DFT results

formula  symmetry  case  method  remark  result
smithsonite (ZnCO3)  -  vacancy on the zinc sublattice  r²SCAN with HSE06 band edges  further charges may be stable  emission width at 300 K (electron capture at charge -1) 0.86 eV
TbPS4  I41/acd  (101) surface, ending in 3 S over Tb2S2, from the bulk band edges  HSE06  4f levels left out  ionization energy 6.64 eV
AlCl3  C2/m  -  r²SCAN+rVV10  -  exfoliation energy 12.1 meV/Å²; exfoliation energy 46 meV/atom; layer ionisation energy 8.28 eV; layer electron affinity 1.99 eV; layer thickness between outermost nuclei 2.65 Å
ZrTiInN  P-3m1  (0001) facet, top layer Ti, then N  r²SCAN  -  work function 4.85 eV
InGaZnO4  P2/m  interstitial H, an ordered alloy  HSE06  shallow levels aren't counted  only stable charge 1 e
Zn2Sn2As3N  C2  tin-site antimony  r²SCAN with HSE06 band edges  -  transition level above valence band (+1/0) 0.28 eV; transition level below conduction band (+1/0) 0.00 eV
Ba2Nd2Cu2Ti2O11  P4/mmm  (101) facet, top layer half a plane of Nd, then CuO2  r²SCAN  -  surface energy 1.19 J/m2
Ba2GeSe2S2  P21/m  (001) surface, ending in Ba over S  r²SCAN+rVV10  -  calculated gap at face 1.84 eV